Formula & Symmetry & Functional & Remark & Result & expt. \\
\hline
magnesium manganese chromium oxide MgMn$_{3}$CrO$_{8}$ & Cm & the filling of voids (a learned potential's choice of filling) & - & inserted Li per f.u. 1 & - \\
sodium calcium antimonide NaCaSb & P$\bar{6}$2m & vdW-DF3-opt2 & - & ρ 3.62 g cm⁻³; ΔE vs. competing phases -33 meV atom⁻¹ & - \\
Cr2V3Se6 & R-3 & r²SCAN & - & net magnetic moment μ 0.82 μ_B/atom & - \\
Ba2 O6 Po1 Ti1 & R3m & HSE06 with spin-orbit coupling & - & calculated band gap 3.03 eV & - \\
SrAl2Cl8 & C2/c & r2SCAN+rVV10 & - & net magnetic moment μ 0.00 μ_B/atom & - \\
Co2O(PO4) & C2/c & a study of an altermagnet's splitting in HSE06 (with r2SCAN+rVV10's k-mesh correction) & from a coarse k-mesh & average altermagnetic splitting ⟨ΔE⟩ from HSE06 0.089 eV & - \\
K4ZrO4 & P-43m & the learned potential PET-MAD, at its own relaxed structure and not DFT's & - & volume per atom (ML potential) 19.85 Å3/atom; E$_{f}$ (MLIP) -2.023 eV per atom; MLIP-predicted energy above the convex hull of competing phases 305 meV atom⁻¹ & - \\
hafnium tantalum nitride HfTa$_{2}$N$_{2}$ & R$\bar{3}$m & r²SCAN & - & formation energy -1.29 eV per atom & - \\
H1 La1 O2 & Pmn2$_{1}$ & r2SCAN+D4 & - & ρ 5.44 g cm⁻³; ΔE vs. competing phases 31 meV atom⁻¹ & H1 La1 O2 (monoclinic, P21/m): density 5360 kg/m³ \\
LiNbO3-type PbNiO$_{3}$ & - & PBE & - & volume 11.9 Å3/atom & - \\
F1 Fe1 O1 & P31m & r2SCAN+U & - & ρ 4.63 g cm⁻³ & F1 Fe1 O1 (rutile, P42/mnm): density 4.58 g/cm³ (X-ray density, X-ray cell) \\
cesium iron chromium oxide CsFeCrO$_{4}$ & P6$_{3}$ & PBE & - & maximum magnetic moment on an individual atom 3.17 Bohr magnetons; J$_{s}$ 0.27 T; magnitude of the spin polarization at the Fermi level 100 %; min(E$_{non}$-FM) − E$_{FM}$ 55 meV per magnetic atom & - \\